Within HSE, VF2 (space group P4_2/mnm, tetragonal) is found to have a largest spin moment on one atom of 2.726 μB.